Computed values

We ran r²SCAN on IrRuZnGa (F-43m) and found that its average DOS within approximately ±0.2 eV of the Fermi level is 0.883 states/eV per atom and its average v$_F$ is 4.587 10⁵ m/s.
When Ni$_6$CuGe (No. 187) is calculated with N12, the average DOS within approximately ±0.2 eV of the Fermi level is 1.256 states/eV per atom, the spin polarization near the Fermi level is -35.20 % and the largest local magnetic moment (spin contribution) is 0.197 μB.
We ran rMS-RPBEl on LaMnIn$_5$ (No. 123) (under biaxial strain of +1% in the (100) plane) and found that its average DOS within approximately ±0.2 eV of the Fermi level is 0.543 states/eV per atom, its spin polarization near the Fermi level is -16.64 % and its largest local magnetic moment (spin contribution) is 3.409 μB.
When Ti$_5$Nb (No. 38) (-1% uniaxial strain parallel to [001]) is calculated with GGA-PBEsol, the average DOS within approximately ±0.2 eV of the Fermi level is 1.388 states/eV per atom, the strain energy is 0.766 meV/atom and the uniaxial tensile stress (negative in compression) is -0.956 GPa.
When Ti$_3$Pb (No. 221) is calculated with WC, the average DOS within approximately ±0.2 eV of the Fermi level is 1.539 states/eV per atom and the average v$_F$ is 1.956 10⁵ m/s.
When Hf$_2$NbS$_3$Te$_3$ (No. 156) (under biaxial strain of -2% in the (0001) plane) is calculated with EV93, the average DOS within approximately ±0.2 eV of the Fermi level is 0.497 states/eV per atom.
We ran MS0 on BaPtIrSi$_2$ (No. 119) (lattice parameters set to BaPtIrGe$_2$ values) and found that its average DOS within approximately ±0.2 eV of the Fermi level is 0.382 states/eV per atom.
When A15 Mo$_3$Ge (external pressure of 1.5 GPa) is calculated with DFT-LDA, the average DOS within approximately ±0.2 eV of the Fermi level is 0.511 states/eV per atom.
We ran WC on CoN (No. 216) and found that its average DOS within approximately ±0.2 eV of the Fermi level is 0.725 states/eV per atom and its average v$_F$ is 4.956 10⁵ m/s.
When MnRuBr$_6$ (No. 12) is calculated with rev-vdW-DF2, the average DOS within approximately ±0.2 eV of the Fermi level is 0.753 states/eV per atom, the spin polarization near the Fermi level is -16.31 % and the largest local magnetic moment (spin contribution) is 3.886 μB.
We ran r²SCAN on KZrS$_2$ (No. 166) and found that its average DOS within approximately ±0.2 eV of the Fermi level is 0.450 states/eV per atom, its average v$_F$ is 4.710 10⁵ m/s, its G$_{Hill}$ is 38.64 GPa, its VRH-averaged elastic modulus E is 95.77 GPa, its single-crystal elastic constant C11 is 119.6 GPa and its single-crystal elastic constant C12 is 30.88 GPa.
When NbMoS$_4$ (No. 160) (external pressure of 3 GPa) is calculated with OFR2 (remark: doubtful: the average over energy may be far from the value at the Fermi level itself, and can even change the other way), the average DOS within approximately ±0.2 eV of the Fermi level is 0.439 states/eV per atom.
We ran MVS on Cr$_4$Zn$_2$CS (No. 164) (remark: not the ground state; doubtful) and found that its average DOS within approximately ±0.2 eV of the Fermi level is 0.727 states/eV per atom, its spin polarization near the Fermi level is -4.17 % and its largest local magnetic moment (spin contribution) is 2.784 μB.
We ran r²SCAN on TiSiGe (Amm2) and found that its average DOS within approximately ±0.2 eV of the Fermi level is 0.249 states/eV per atom.
When CuIn3Bi3 (Fmm2) is calculated with r²SCAN, the average DOS within approximately ±0.2 eV of the Fermi level is 0.415 states/eV per atom.
We ran r²SCAN on Ni3AuC (Pm-3m) and found that its average DOS within approximately ±0.2 eV of the Fermi level is 0.649 states/eV per atom, its spin polarization near the Fermi level is 16.33 %, its G$_{Hill}$ is 71.75 GPa, its VRH-averaged elastic modulus E is 194.4 GPa, its single-crystal elastic constant C11 is 355.1 GPa and its single-crystal elastic constant C12 is 156.2 GPa.
When Ir$_4$HgAl$_3$ (No. 123) (lattice parameters set to Ir$_4$HgGa$_3$ values) is calculated with DFT-LDA, the average DOS within approximately ±0.2 eV of the Fermi level is 0.392 states/eV per atom.
When IrCoZn2 (P4/mmm) is calculated with rSCAN, the average DOS within approximately ±0.2 eV of the Fermi level is 0.492 states/eV per atom, the average v$_F$ is 5.023 10⁵ m/s, the spin polarization near the Fermi level is -18.49 % and the largest local magnetic moment (spin contribution) is 1.596 μB.
When Pd8SeS (P-4) is calculated with GGA-PBEsol, the average DOS within approximately ±0.2 eV of the Fermi level is 0.481 states/eV per atom.
When ZrSeTe (No. 156) (+2.4% (0001) biaxial strain, out-of-plane dimension fixed) is calculated with optB88-vdW, the average DOS within approximately ±0.2 eV of the Fermi level is 0.186 states/eV per atom.
When CV$_2$ (No. 164) (under biaxial strain of -1% in the (11$\bar{2}$0) plane) is calculated with SCAN (remark: doubtful: the average over energy may be far from the value at the Fermi level itself, and can even change the other way), the average DOS within approximately ±0.2 eV of the Fermi level is 0.416 states/eV per atom.
When V$_5$RuGe$_2$ (No. 115) (-1.6% uniaxial strain parallel to [100]) is calculated with v2-sregTM, the average DOS within approximately ±0.2 eV of the Fermi level is 0.544 states/eV per atom.
We ran r²SCAN on AgCeCu$_2$ (No. 194) (lattice parameters set to MgCeCu$_2$ values) (remark: doubtful: the average over energy may be far from the value at the Fermi level itself, and can even change the other way) and found that its average DOS within approximately ±0.2 eV of the Fermi level is 1.752 states/eV per atom.
When CoNiInSb (No. 51) (under biaxial strain of +3% in the (100) plane) is calculated with GGA-PBEsol, the average DOS within approximately ±0.2 eV of the Fermi level is 0.671 states/eV per atom, the spin polarization near the Fermi level is -27.91 %, the largest local magnetic moment (spin contribution) is 0.865 μB, the strain energy is 14.82 meV/atom and the average in-plane normal stress (+ tensile, − compressive) is 4.891 GPa.